crystal  space group  case  functional  remark  result  experiment
hexagonal SiO2  No. 180  +1.6% uniaxial strain along [0001], other dimensions held  LDA  -  electron effective mass 0.53 mₑ  SiO2 (amorphous): electron mass 0.5 m_e (film, tunnelling effective mass, thermally grown thin oxide, Fowler-Nordheim tunnelling)
monoclinic CuAg  No. 11  -  MACE-MPA-0 (machine-learned potential)  doubtful  heat of formation 0.10 eV/atom  -
tetragonal NbCo4Al3  No. 139  -2% biaxial strain in the (001) plane  MACE-MPA-0 (machine-learned potential)  -  cell volume per atom 12.3 Å^3/atom  -
Pt5AgSi  P4/mmm  -  SG4  -  compression modulus 236 GPa  -
tetragonal Mn5Fe4Ni  No. 123  -  PBEsol  -  density of states within about 0.2 eV of the Fermi energy 1.127 states/eV per atom; spin polarization near the Fermi level 49.97 %; max. atomic spin moment ms 2.765 μ_B; magnetocrystalline anisotropy energy (positive for an easy axis) -0.021 meV per atom; Ku -0.306 MJ/m³; μ_orb of the most magnetic element 0.014 μ_B  -
Cu2SnTe3  Imm2  +1% biaxial strain in the (010) plane  PBEsol  -  cell volume per atom 28.3 Å^3/atom  -
hexagonal Hf4CdC2As  No. 187  -  RPA@r²SCAN  -  heat of formation -0.79 eV/atom  -
orthorhombic Fe2AlGe  No. 42  spins alternating (001) planes  BEEF-vdW  doubtful  total magnetic moment per atom 0.04 μB/atom  -
Cr2VWN4  P3m1  -  PET-OMat-S (machine-learned potential)  -  cell volume per atom 10.4 Å^3/atom  -
hexagonal CdAuSb  No. 186  -  MACE-MPA-0 (machine-learned potential)  -  lowest Γ-point phonon frequency excluding acoustic modes (imaginary reported as negative) 37.37 1/cm  -
tetragonal NaAlSe2  No. 140  -  DD-r²SCANH  -  calculated minimum direct band gap 4.307 eV  -
RuNiAu5Al  Pmm2  -  r2SCAN  -  cell volume per atom 15.7 Å^3/atom  -
Cu2CaSiSSe3  Cm  -  LDA  -  electron effective mass 0.17 mₑ  -
HfTa2SiC4  P3m1  -  PET-MAD-S 1.6 (machine-learned potential)  -  cell volume per atom 13.6 Å^3/atom  -
rhombohedral Ir2CuAl4  No. 166  +1.5% biaxial strain in the (0001) plane  LDA  -  calculated band gap 0.00 eV  -
Cd3In2Al  Cmmm  -1.2% biaxial strain in the (001) plane  r2SCAN  -  cell volume per atom 23.0 Å^3/atom  -